Calculated properties

Ru(0001) (clean surface), reaction [C8H18O3P]H* + HfCp(NMe2)3 → [C8H18O3P]Hf(C5H5)(NMe2)2* + HNMe2 (HfCp(NMe2)3 = (cyclopentadienyl)tris(dimethylamido)hafnium) at a full inhibitor layer of octylphosphonic acid (bound by OctPO3H2 → PC8H18O3* + ½ H2; 5.7 per nm²), 1.57 nm² cell, gas at 10 Pa
functional: transition-state theory on r2SCAN+rVV10
remark: not checked against measurements; a lower path may exist; a structure isn't fully relaxed; an inhibitor lifts off the surface, over an unknown barrier; from a constrained structure, not a true saddle; with estimated vibrations
log10 of the prefactor of the reaction from the adsorbed state in s⁻¹ (250 °C): 8.4
log10 of the rate constant of the reaction from the adsorbed state in s⁻¹ (250 °C): -93.7

TiN(100) (clean surface), reaction CCTBA → Co2(CO)5(C6H10)* + CO* (CCTBA = dicobalt hexacarbonyl tert-butylacetylene) at a full inhibitor layer of butanethiol (bound by BuSH → C4H9S* + ½ H2; 5.6 per nm²), less one molecule per cell,, 1.78 nm² cell, gas at 10 Pa
functional: transition-state theory on r2SCAN+rVV10
remark: not checked against measurements; from a constrained structure, not a true saddle; its electronic state is in doubt; the reference layer relaxed to a lower form; with estimated vibrations
log10 of the prefactor of the reaction from the adsorbed state in s⁻¹ (250 °C): 12.9
log10 of the rate constant of the reaction from the adsorbed state in s⁻¹ (250 °C): -34.0

Cu(111) (clean surface), reaction [C4H9S]* + Ru(tmm)(CO)3 → [C4H9S]Ru(tmm)(CO)2* + CO (Ru(tmm)(CO)3 = tricarbonyl(trimethylenemethane)ruthenium) at a full inhibitor layer of butanethiol (bound by BuSH → C4H9S* + ½ H2; 6.1 per nm²), less one molecule per cell,, 1.48 nm² cell, gas at 10 Pa
functional: transition-state theory on r2SCAN+rVV10
remark: not checked against measurements; a higher saddle may lie on the way; from a constrained structure, not a true saddle; with estimated vibrations
log10 of the prefactor of the reaction from the adsorbed state in s⁻¹ (250 °C): 12.6
log10 of the rate constant of the reaction from the adsorbed state in s⁻¹ (250 °C): -15.1
log10 of the reaction probability per collision (250 °C): -28.3

bare NiSi(010) slab cut from the Pnma cell with b as its shortest edge, reaction [C6H5N]H* + Ru(EtCp)2 → [C6H5N]Ru(EtCp)* + EtCpH (Ru(EtCp)2 = bis(ethylcyclopentadienyl)ruthenium) at a full inhibitor layer of aniline (bound by aniline → C6H6N* + H*; 2.7 per nm²), 1.13 nm² cell, gas at 10 Pa
functional: transition-state theory on r2SCAN+rVV10
remark: not checked against measurements; from a constrained structure, not a true saddle; other bonds change too; the slab has a lower form; with estimated vibrations
log10 of the prefactor of the reaction from the adsorbed state in s⁻¹ (250 °C): 13.0
log10 of the rate constant of the reaction from the adsorbed state in s⁻¹ (250 °C): -23.3

methylated amorphous SiO2 (a model of SiOCH), with 2.8 Si-CH3 and 1.4 OH per nm², carrying the product of O-H* + CoCp(CO)2 → O-Co(CO)2* + CpH, reaction Co(CO)2* + H2 → CoH(CO)2* + H* (with that H on an atom that held the fragment), 1.45 nm² cell, gas at 10 Pa
functional: transition-state theory on r2SCAN+rVV10
remark: not checked against measurements; one patch of a glass that a learned potential made; the slab may have a lower form; with estimated vibrations
log10 of the prefactor of the reaction from the adsorbed state in s⁻¹ (250 °C): 12.7
log10 of the rate constant of the reaction from the adsorbed state in s⁻¹ (250 °C): 8.6

W(110) (clean surface), reaction [C4H9S]* + Ru(tmm)(CO)3 → [C4H9S]Ru(tmm)(CO)2* + CO (Ru(tmm)(CO)3 = tricarbonyl(trimethylenemethane)ruthenium) at a full inhibitor layer of butanethiol (bound by BuSH → C4H9S* + ½ H2; 6.1 per nm²), less one molecule per cell,, 1.48 nm² cell, gas at 10 Pa
functional: transition-state theory on r2SCAN+rVV10
remark: not checked against measurements; from a constrained structure, not a true saddle; the reference layer relaxed to a lower form; the top may be a constrained point on the way into the layer; with estimated vibrations
log10 of the prefactor of the reaction from the adsorbed state in s⁻¹ (250 °C): 12.1
log10 of the rate constant of the reaction from the adsorbed state in s⁻¹ (250 °C): -9.8

uncovered cubic TaN(100) in a distorted form, reaction HfCp(OMe)3 → C8H13HfO3* + H* (by C-H scission, with the H going to the surface's N; HfCp(OMe)3 = (cyclopentadienyl)trimethoxohafnium), 1.54 nm² cell, gas at 10 Pa
functional: transition-state theory on r2SCAN+rVV10
remark: this method missed its lab check on sticking probabilities; the ideal slab's distortion is peculiar to this cell
log10 of the prefactor of the reaction from the adsorbed state in s⁻¹ (250 °C): 12.6
log10 of the rate constant of the reaction from the adsorbed state in s⁻¹ (250 °C): 1.5

amorphous MoO3 with an OH density of 4.1 nm⁻², as a model of native Mo oxide, reaction C4H12NOSi* + H2O → C4H13NOSi + OH* at a full inhibitor layer of bis(dimethylamino)dimethylsilane (bound by SiMe2(NMe2)2 + H* → SiC4H12N* + C2H7N; 2.0 per nm²), 1.46 nm² cell, gas at 10 Pa
functional: transition-state theory on r2SCAN+rVV10
remark: this method missed its lab check on layers' densities and losses; from a constrained structure, not a true saddle; one patch of a glass that a learned potential made; with estimated vibrations
log10 of the prefactor of the reaction from the adsorbed state in s⁻¹ (250 °C): 15.3
log10 of the rate constant of the reaction from the adsorbed state in s⁻¹ (250 °C): -0.1

hydroxylated m-HfO2(-111) (2.3 terminal OH/nm², 2.3 bridging OH/nm²), reaction Hf(NMe2)4 → Hf(NMe2)3* + NMe2* (Hf(NMe2)4 = tetrakis(dimethylamido)hafnium) at a full inhibitor layer of aniline (bound by aniline + OH* → C6H6N* + H2O; 4.6 per nm²), less one molecule per cell,, 1.31 nm² cell, gas at 10 Pa
functional: transition-state theory on r2SCAN+rVV10
remark: not checked against measurements; from a constrained structure, not a true saddle; with estimated vibrations
log10 of the prefactor of the reaction from the adsorbed state in s⁻¹ (250 °C): 6.5
log10 of the rate constant of the reaction from the adsorbed state in s⁻¹ (250 °C): -32.2

amorphous Si3N4 with 4.3×10¹⁴ cm⁻² NH2 and 4.3×10¹⁴ cm⁻² NH, reaction [C2H3O2]* + MoCp2H2 → H* + [C2H3O2]MoH(C5H5)2 (MoCp2H2 = bis(cyclopentadienyl)dihydridomolybdenum) at a full inhibitor layer of acetic acid (bound by AcOH + NH2* → C2H3O2* + NH3; 4.3 per nm²), 1.16 nm² cell, gas at 10 Pa
functional: transition-state theory on r2SCAN+rVV10
remark: not checked against measurements; its edge-sharing tetrahedra may be unusually reactive; one patch of a glass that a learned potential made; the slab has a lower form; with estimated vibrations
log10 of the prefactor of the reaction from the adsorbed state in s⁻¹ (250 °C): 11.5
log10 of the rate constant of the reaction from the adsorbed state in s⁻¹ (250 °C): -18.9

Si(100)-(2×1), with one H on each dimer atom, carrying the product of Mo(C6H6)2 → Mo(C6H6)* + C6H6, reaction Mo(C6H6)* + H2 → Mo(H2)* + C6H6 (with further changes of bonds, with the co-reactant's H-H bond parted), 1.18 nm² cell, gas at 10 Pa
functional: transition-state theory on r2SCAN+rVV10
remark: not checked against measurements; a bond of the adsorbed molecule is much longer than in the gas; a lower path may exist; other bonds change too; the precursor's own reaction is doubtful; the products lie above the transition state; the reference surface isn't in its lowest form; the reference surface relaxed to a lower form; the saddle covers only an earlier part of the step
log10 of the prefactor of the reaction from the adsorbed state in s⁻¹ (250 °C): 14.9

bare Co(0001), reaction [C3H9O3Si]* + Ru(tmm)(CO)3 → [C3H9O3Si]Ru(tmm)(CO)2* + CO (Ru(tmm)(CO)3 = tricarbonyl(trimethylenemethane)ruthenium) at a full inhibitor layer of trimethoxy(propyl)silane (bound by Si(nPr)(OMe)3 → SiC6H15O3* + ½ H2; 1.4 per nm²), 1.47 nm² cell, gas at 10 Pa
functional: transition-state theory on r2SCAN+rVV10
remark: not checked against measurements; an upper limit; from a constrained structure, not a true saddle; the true top may be higher; with estimated vibrations
log10 of the prefactor of the reaction from the adsorbed state in s⁻¹ (250 °C): 12.5
log10 of the rate constant of the reaction from the adsorbed state in s⁻¹ (250 °C): -9.1

Si0.5Ge0.5(100)-2×1 surface with one hydrogen atom bonded to each end of every dimer, reaction Ge-H* + MoF6 → Ge-MoF5* + HF, 1.22 nm² cell, gas at 10 Pa
functional: transition-state theory on r2SCAN+rVV10
remark: this method missed its lab check on sticking probabilities; a higher saddle may lie on the way; an electron probably moves on adsorption; one random arrangement of the alloy; the path was followed in a higher electronic state; with estimated vibrations
log10 of the prefactor of the reaction from the adsorbed state in s⁻¹ (250 °C): 11.0
log10 of the rate constant of the reaction from the adsorbed state in s⁻¹ (250 °C): -2.5

amorphous Al2O3 film surface with an areal OH density of 7.2/nm², reaction O-H* + MoF6 → O-MoF5* + HF at a full inhibitor layer of butylphosphonic acid (bound by BuPO3H2 + OH* → PC4H10O3* + H2O; 5.4 per nm²), 1.11 nm² cell, gas at 10 Pa
functional: transition-state theory on r2SCAN+rVV10
remark: not checked against measurements; from a constrained structure, not a true saddle; one patch of a glass that a learned potential made; the reference layer relaxed to a lower form; the slab has a lower form; with estimated vibrations
log10 of the prefactor of the reaction from the adsorbed state in s⁻¹ (400 °C): 10.7
log10 of the rate constant of the reaction from the adsorbed state in s⁻¹ (400 °C): -25.2

disordered RuO2 layer on Ru(0001), with 3.8 OH per nm² (a model of ruthenium's native oxide), reaction HfCpCl3 → Hf(C5H5)Cl2* + Cl* (HfCpCl3 = trichloro(cyclopentadienyl)hafnium), 1.57 nm² cell, gas at 10 Pa
functional: transition-state theory on r2SCAN+rVV10
remark: this method missed its lab check on sticking probabilities; a structure isn't fully relaxed; an unconfirmed saddle; includes a change of the surface's moments; one patch of a glass that a learned potential made; with estimated vibrations
log10 of the prefactor of the reaction from the adsorbed state in s⁻¹ (250 °C): 13.4
log10 of the rate constant of the reaction from the adsorbed state in s⁻¹ (250 °C): 8.9

Pt(111) (clean surface), reaction [C6H15O3Si]* + MoO2Cl2 → Cl* + [C6H15O3Si]MoO2Cl* at a full inhibitor layer of trimethoxy(propyl)silane (bound by Si(nPr)(OMe)3 → SiC6H15O3* + ½ H2; 1.8 per nm²), 1.67 nm² cell, gas at 10 Pa
functional: transition-state theory on r2SCAN+rVV10
remark: not checked against measurements; from a constrained structure, not a true saddle; the top may be a constrained point on the way into the layer; with estimated vibrations
log10 of the prefactor of the reaction from the adsorbed state in s⁻¹ (400 °C): 12.6